B4 zinc oxide, Vac_Zn-S_O, charge +1, spin 1/2, about C1 symmetry, nucleus: Zn with 3 O at 1.92 to 1.93 Å and 1 S at 2.69 Å, 2.69 Å from the atom with the most spin by HSE (remark: the isotropic part lacks core polarization) => ⁶⁷Zn isotropic hyperfine interaction A_iso 6.78 MHz, axial component (A∥ − A_iso)/2 of the ⁶⁷Zn hyperfine tensor 4.08 MHz